Calculations on rhombohedral Sb₂Te₂S (No. 166) with r2SCAN+rVV10 yield a cell volume per atom of 30.0 Å^3/atom.